First-principles data

crystal  space group  case  functional  remark  E_surf [J/m²]
BaSrCrO4  P21/m  (010) surface plane, 8.7 Å thick  r2SCAN  -  0.60
Ge3C  Imm2  (010) surface plane, 11.8 Å thick  AM05  doubtful: it includes the strain energy of another functional's geometry  -0.04
Y4PdNi  C2/c  (001) surface, 10.2 Å film  GAM  doubtful: it includes the strain energy of another functional's geometry  1.19
YB  Cmcm  (100) surface plane, 5.3 Å thick  HSE06  doubtful: it includes the strain energy of another functional's geometry  1.73
CaZrP  P4/nmm  (001) surface plane, 7.7 Å thick  PET-OMat-S (machine-learned potential)  -  0.28
GaAlAsSb  Pmm2  (010) surface plane, 14.6 Å thick  HSE06  -  0.62
LaCuGa3  I4mm  (100) surface plane, 6.4 Å thick  MACE-MPA-0 (machine-learned potential)  -  1.00
Sr2Sn  Pnma  (001) surface plane, 5.0 Å thick  r2SCAN  -  0.47
Zr4CoPd  P4/mcc  (101) surface plane, 8.2 Å thick  r2SCAN  -  1.82
triclinic CuWO4  P-1  (100) surface, 9.3 Å film  r2SCAN  not the ground state  3.00
molybdenum disilicide  Pnma  (001) surface plane, 16.7 Å thick  HSE06  doubtful: it includes the strain energy of another functional's geometry  2.92
Mg2Au3Ag4  C2/m  (100) surface plane, 8.7 Å thick  HSE12s+SOC  doubtful: it includes the strain energy of another functional's geometry  1.03
Zr2Nb2C3  C2/m  (001) surface plane, 10.7 Å thick  PBEsol  -  2.47
RuRh4  I4/m  (001) surface, 3.8 Å film  LDA  doubtful: it includes the strain energy of another functional's geometry  3.15
Zr2Ni2Sn  P42/mnm  (100) surface plane, 14.0 Å thick  PET-OMat-S (machine-learned potential)  -  1.65
TiRuSi  Pnma  (010) surface plane, 3.9 Å thick  PET-OMat-S (machine-learned potential)  -  2.02
CoNi2InSb  P-6m2  (11-20) surface plane, 6.2 Å thick  SCAN+rVV10  doubtful: it includes the strain energy of another functional's geometry  1.47
potassium hexafluoroarsenate  C2/m  (001) surface plane, 4.2 Å thick  r2SCAN  -  0.07
B4PAs2Sb  R3m  (11-20) surface plane, 5.1 Å thick  r2SCAN+rVV10  -  1.61
NiAs-type niobium monosulfide  -  (10-10) surface plane, 16.9 Å thick  PET-OMat-S (machine-learned potential)  -  0.78
Ru2NiAl3  P4/mmm  (110) surface, 8.4 Å film  r2SCAN+rVV10  -  2.51
ScPtIn2  I4/mmm  (100) surface, 9.0 Å film  HSE06  doubtful: it includes the strain energy of another functional's geometry  0.95
HfZrAs2S2  Imm2  (100) surface, 3.6 Å film  optB88-vdW  doubtful: it includes the strain energy of another functional's geometry  1.13
BaCoTe2O8  C2/m  (100) surface, 4.2 Å film  PBEsol  -  0.46
YScSb2  P-3m1  (11-20) surface plane, 12.6 Å thick  r2SCAN  -  1.03
TiPt  P4/mmm  (110) surface plane, 9.8 Å thick  r2SCAN  -  2.29
La3Co  Pnma  (100) surface plane, 10.4 Å thick  HSE06  doubtful: it includes the strain energy of another functional's geometry  0.87
platinum digermanide  Pnnm  (110) surface plane, 12.7 Å thick  HSEsol  doubtful: it includes the strain energy of another functional's geometry  1.05
lutetium(III) telluride  Fddd  (001) surface plane, 12.6 Å thick  PBEsol  -  0.42
ZrTiFe2  P4/mmm  (110) surface, 4.3 Å film  EAM (force field)  -  2.16
C14 HfFe2  P63/mmc  (10-10) surface plane, 4.2 Å thick  MACE-MPA-0 (machine-learned potential)  -  2.20
Zr2Nb  P4/nmm  (100) surface plane, 8.3 Å thick  WC  doubtful: it includes the strain energy of another functional's geometry  1.91